With hybrid DFT (HSE06), we obtain for a neutral Y vacancy (next to 2 Ni and 5 Pt) in monoclinic Y3Pt2Ni [#11] (calculated in a cell of 24 atoms) a density of states within about 0.4 eV of the Fermi level of 0.496 states/eV per atom.